Computed values

r2SCAN run on elpasolite Cs2KAlF6 in Fm-3m, gap: HSE06, wavelength: 193, thickness: 500 finished: computed Kane energy at the minimum direct band gap = 0.00 eV